DFT results

| Crystal | Symmetry | System | Method | Remark | Lowest principal value of the elastic dipole difference, saddle point minus orientation-averaged ground state (positive = expansive) [eV] | Middle principal value of the elastic dipole difference between the transition state and the orientational average of the ground state, positive for expansion [eV] | ΔP_max, largest principal elastic dipole of the transition state after subtracting the orientation-averaged ground-state dipole (positive for dilatation of the crystal) [eV] |
|---|---|---|---|---|---|---|---|
| cubic Y2O3 | - | interstitial La diffusion, path: the lowest for long-range travel, charge +3 | DFT-r2SCAN | not checked against measurements | 0.0 | 7.9 | 11.8 |
| theta-Al2O3 | - | diffusion of the Zn_Al-V_Al complex, path: the lowest for long-range travel along one line, charge -4 | DFT-PBEsol | the pair may not be bound; a rival form or path lies close; not checked against measurements | 4.9 | 12.6 | 26.3 |
| wurtzite BeO | P63mc | B migration by the interstitial mechanism, path: the lowest for long-range travel, charge +3 | DFT-PBEsol | depends on the cell's size; not checked against measurements | 6.7 | 9.8 | 12.8 |
| cubic BAs | - | interstitial Pt diffusion, path: the lowest for long-range travel, charge 0 | DFT-HSE06 | not checked against measurements | -7.7 | 9.7 | 13.3 |